DFT results

Formula	Symmetry	Case	Functional	Lattice parameter along the a axis [Å]	b lattice parameter [Å]	Length of lattice vector c [Å]	⟨d⟩ from the doped site to its 5 NNs [Å]	Atomic volume change ΔΩ/Ω0 [%]
magnesium pyrovanadate (Mg2V2O7)	C2/c	copper on the magnesium site (Cu_Mg), substituted fraction x = 1/8	DFT (r2SCAN)	7.537	8.248	10.12	2.000	-0.015